DFT results

Calculations on lithium pyrosilicate (P-42<sub>1</sub>m, No. 113) with hybrid DFT (HSE06) yield a calculated least direct gap of 6.90 eV, a density of 2.43 g/cm³ and an energy above competing phases of 15 meV/atom.
With r2SCAN+U, we obtain for Li4Ni3Ti3Sb2O16 (C2/m) an energy of formation of -2.23 eV/atom.
Calculations on BaSrCu<sub>2</sub>O<sub>4</sub> (P4/mmm, No. 123) with DFT (r2SCAN) yield a calculated least direct gap of 0.80 eV.
With diffusion Monte Carlo on cohesion (with LDA's fixed nodes), we obtain for beta-zirconium nitride iodide a cohesive energy by diffusion Monte Carlo of 5.712 eV per atom.
Calculations on delafossite cuprous ferrite (start: r²SCAN) with spin-polarised G0W0 from r2SCAN yield a margin from the conduction edge up to the lowest empty d level by G0W0 from r2SCAN of 0.00 eV.
Calculations on MgPdTe (F-43m, No. 216) with r2SCAN with spin-orbit coupling yield an inversion energy by r2SCAN (negative if inverted) of -1.41 eV.
With hybrid DFT (HSE06), we obtain for In2GeS (I-42d) a volume of 27.9 Å³/atom.
Calculations on CuV<sub>4</sub>O<sub>11</sub>(111) (Cm, No. 8) with DFT (r2SCAN) (remark: may be polar) yield a surface energy of 0.47 J/m2.
With r2SCAN+U, we obtain for La<sub>4</sub>CoO<sub>8</sub> (Cmmm, No. 65) (remark: the magnetic order is undecided) a largest atomic moment of 0.94 μB, a magnetisation of 0.06 T and a lead of parallel spins over the best other order of 0.0 meV per magnetic atom.
With r2SCAN+rVV10, we obtain for magnesium sulphate (Pnma, No. 62) a net moment of 0.00 μB/atom.
With DFT (r2SCAN), we obtain for diiron phosphide (P-62m, No. 189) a shear modulus of 117 GPa and a Young's modulus of 300 GPa.
Calculations on Cs<sub>3</sub>Ca<sub>2</sub>Cl<sub>7</sub> (I4/mmm, No. 139) with DFT (r2SCAN) yield a shear modulus of 11 GPa and a Young's modulus of 27 GPa.